Computed values

Zr4RhCu (Cmmm), on the lattice of Ti4RhCu by OFR2 → DOS near EF (about ±0.2 eV) 0.424 states/eV per atom
ScPd2 (Fddd) by WC → DOS near EF (about ±0.2 eV) 0.484 states/eV per atom
Cu3O (P-31m) by r²SCAN → DOS near EF (about ±0.2 eV) 0.208 states/eV per atom
ScHfIrCu (F-43m) by mBEEF → DOS near EF (about ±0.2 eV) 0.625 states/eV per atom, average Fermi velocity 4.273 10⁵ m/s
InSnSb (P63mc) by mBEEF (remark: doubtful) → DOS near EF (about ±0.2 eV) 0.407 states/eV per atom
Ti3Sn (Pmmn), on the lattice of Ti3Al by HISS → DOS near EF (about ±0.2 eV) 0.680 states/eV per atom
Sn4SiGe3 (R3m) by HSE06 → DOS near EF (about ±0.2 eV) 0.051 states/eV per atom
CuAl5 (P-1) by v2-sregTM → DOS near EF (about ±0.2 eV) 0.344 states/eV per atom
HfMo5Ga2 (P-4m2) by HSE12s → DOS near EF (about ±0.2 eV) 0.430 states/eV per atom
YAu2 (I4/mmm) by GGA-PBEsol → DOS near EF (about ±0.2 eV) 0.357 states/eV per atom, average Fermi velocity 6.636 10⁵ m/s, orientationally averaged unscreened plasma frequency 4.864 eV, in-plane Drude plasma frequency 4.838 eV, free-carrier plasma energy in the c direction 4.915 eV, direction-averaged ρλ 15.49 10⁻¹⁶ Ω m²
CrMo3Ru2 (R-3m), +2.4% biaxial strain in the (11-20) plane by r²SCAN → DOS near EF (about ±0.2 eV) 0.663 states/eV per atom, energy relative to the unstrained structure 23.01 meV per atom, mean in-plane normal stress in the tension-positive convention 10.09 GPa
AgCuIn (I4mm), biaxially strained by -1.5% in the (100) plane by GGA-PBEsol → DOS near EF (about ±0.2 eV) 0.260 states/eV per atom, average Fermi velocity 11.63 10⁵ m/s, energy relative to the unstrained structure 0.875 meV per atom, mean in-plane normal stress in the tension-positive convention -0.676 GPa
NbPdZn2 (P4/mmm) by rVV10 (remark: doubtful: it relaxed to a cell whose proportions differ from the given one's by over 8%) → DOS near EF (about ±0.2 eV) 0.441 states/eV per atom, average Fermi velocity 4.669 10⁵ m/s
Ti2AlCu (P4/mmm) by optB86b-vdW+SOC → DOS near EF (about ±0.2 eV) 1.183 states/eV per atom
LuCuSi (P6_3mc), biaxially strained by +3% in the (0001) plane by r²SCAN → DOS near EF (about ±0.2 eV) 0.133 states/eV per atom, energy relative to the unstrained structure 17.39 meV per atom, mean in-plane normal stress in the tension-positive convention 5.549 GPa
TaNb2Cr2Mo (Cmmm), biaxially strained by +2.4% in the (010) plane by HSE12 → DOS near EF (about ±0.2 eV) 0.576 states/eV per atom, energy relative to the unstrained structure 22.68 meV per atom, mean in-plane normal stress in the tension-positive convention 9.079 GPa
LaAgIn3 (I4mm) by GGA-PBEsol → DOS near EF (about ±0.2 eV) 0.278 states/eV per atom, arithmetic mean of the Voigt and Reuss shear moduli 29.51 GPa, E_VRH 77.36 GPa, elastic stiffness coefficient c11 93.17 GPa, elastic stiffness coefficient c12 50.09 GPa, elastic stiffness coefficient c13 55.18 GPa
Ge9C (R3m) by GFN1-xTB (tight binding) → DOS near EF (about ±0.2 eV) 0.129 states/eV per atom
Al2ScPd3 (P4/mmm) by GGA-PBEsol → DOS near EF (about ±0.2 eV) 0.477 states/eV per atom, arithmetic mean of the Voigt and Reuss shear moduli 45.14 GPa, E_VRH 123.0 GPa, elastic stiffness coefficient c11 169.0 GPa, elastic stiffness coefficient c12 145.5 GPa, elastic stiffness coefficient c13 121.3 GPa
In2Ga2NSb3 (P3m1), +2.4% shear strain between [11-20] and [0001] by r2SCAN+SOC → DOS near EF (about ±0.2 eV) 0.129 states/eV per atom
LaGa2 (P6/mmm) by r2SCAN+SOC → DOS near EF (about ±0.2 eV) 0.457 states/eV per atom, average Fermi velocity 5.218 10⁵ m/s
MgTi2Cr (P4/mmm) by LDA (VWN)+SOC → DOS near EF (about ±0.2 eV) 1.094 states/eV per atom, average Fermi velocity 1.947 10⁵ m/s
YHf2N3 (P-3m1), -1% uniaxial strain along [0001] by r²SCAN → DOS near EF (about ±0.2 eV) 0.239 states/eV per atom, energy relative to the unstrained structure 1.490 meV per atom, uniaxial stress σ (positive in tension) -3.854 GPa
ScAu4 (I4/m) by LDA (VWN) → DOS near EF (about ±0.2 eV) 0.287 states/eV per atom
HfIrCu4 (F-43m) by GGA-PBEsol → DOS near EF (about ±0.2 eV) 0.732 states/eV per atom, arithmetic mean of the Voigt and Reuss shear moduli 76.21 GPa, E_VRH 203.4 GPa, elastic stiffness coefficient c11 319.4 GPa, elastic stiffness coefficient c12 147.7 GPa, elastic stiffness coefficient c44 70.39 GPa
Rh3In (I4/mmm), using the Pd3In cell parameters by HSE06 → DOS near EF (about ±0.2 eV) 0.388 states/eV per atom, average Fermi velocity 3.231 10⁵ m/s
CdHf3N4 (Pm-3m) by r²SCAN → DOS near EF (about ±0.2 eV) 0.155 states/eV per atom
Nb3Sc2Zn (P4/mmm) by r2SCAN+SOC → DOS near EF (about ±0.2 eV) 0.952 states/eV per atom
Ba2Zn3 (Immm), on the lattice of Ca2Zn3 by HSE06 → DOS near EF (about ±0.2 eV) 0.420 states/eV per atom
Ti5Al2 (C2/m), at a pressure of 12 GPa by optB88-vdW → DOS near EF (about ±0.2 eV) 1.003 states/eV per atom
AgCu5 (P-62m) by r2SCAN+SOC → DOS near EF (about ±0.2 eV) 0.303 states/eV per atom
LaTiIr2Ga (I-4m2) by HSE06 → DOS near EF (about ±0.2 eV) 0.501 states/eV per atom